First-principles data

bare anatase TiO2(101), reacted NF3 (split into NO (with O from the slab, with no bond to the surface) and 3 × F (on Ti)), coverage 0.86 per nm²
functional: r²SCAN on r²SCAN+rVV10 geometries
remark: other products may be lower
change in the vacuum energy level from the adsorbate-free to the adsorbate-covered surface: -0.56 eV

(101̄0) surface of GaN with one NH₂ group bound to each outermost gallium atom and one hydrogen atom to each outermost nitrogen atom, intact adsorbed HfCl4, areal coverage of 1.01 per square nanometer
functional: r²SCAN on r²SCAN+rVV10 geometries
change in the vacuum energy level from the adsorbate-free to the adsorbate-covered surface: 2.06 eV

hydroxyl-terminated monoclinic HfO₂ (1̄11) (terminal OH: 2.3 nm⁻², bridging OH: 2.3 nm⁻², H₂O: 2.3 nm⁻²), intact adsorbed EtSH, areal coverage of 0.76 per square nanometer
functional: r²SCAN on r²SCAN+rVV10 geometries
change in the vacuum energy level from the adsorbate-free to the adsorbate-covered surface: -0.35 eV

β-Si₃N₄(101̄0) termination carrying 4.5 NH₂ + 4.5 NH per nm², intact adsorbed InMe3, areal coverage of 0.76 per square nanometer
functional: r²SCAN on r²SCAN+rVV10 geometries
change in the vacuum energy level from the adsorbate-free to the adsorbate-covered surface: 0.51 eV